Calculated properties

dissociation of gaseous SiH2(OH) into SiH2 and OH by PBE0-D3(BJ)//ωB97X-D3(BJ) (remark: not checked against measurements) → BDE at 0 K 4.31 eV
the gas-phase dissociation OsOCl2 → OsCl2 + O by PBE0-D3(BJ)//ωB97X-D3(BJ) (remark: not checked against measurements) → BDE at 0 K 5.62 eV
gas-phase dissociation ReO3(OMe) → ReO2(OMe) + O by r²SCAN-D4//ωB97X-D3(BJ) (remark: not checked against measurements) → BDE at 0 K 6.34 eV
gas-phase dissociation SiH2=NH → SiH2 + NH, parent molecule: silanimine by CCSD(T)//ωB97X-D3(BJ) (remark: not checked against measurements) → BDE at 0 K 4.63 eV
dissociation of gaseous SnCl2(NH3) into SnCl2 and NH3 by r²SCAN-D4//ωB97X-D3(BJ) (remark: not checked against measurements) → BDE at 0 K 0.93 eV
dissociation of gaseous AlF(OH)2 into AlF(OH) and OH by CCSD(T)//ωB97X-D3(BJ) (remark: not checked against measurements) → BDE at 0 K 5.53 eV
gas-phase dissociation Cu(NMe2) → Cu + NMe2 by CCSD(T)//ωB97X-D3(BJ) (remark: not checked against measurements) → BDE at 0 K 2.10 eV
the gas-phase dissociation TaF5(OMe2) → TaF4(OMe2) + F by r²SCAN-D4//ωB97X-D3(BJ) (remark: not checked against measurements) → BDE at 0 K 6.41 eV